YSi (Cmcm) (0.2 at.% excess Si) was studied in RPBE + transition-state theory with r2SCAN vibrations (remark: the same calculation in r2SCAN missed its lab check on diffusion in compounds; a lower path may exist), where its Ea of the net-transport (non-tracer) diffusivity of Si along a at 300 °C equals 1.90 eV, its log₁₀(Da / cm² s⁻¹) for net Si transport at 100 °C (non-tracer) equals -31.9, its log₁₀(Da / cm² s⁻¹) for net Si transport at 300 °C (non-tracer) equals -22.9 and its log₁₀(Da / cm² s⁻¹) for net Si transport at 400 °C (non-tracer) equals -20.4.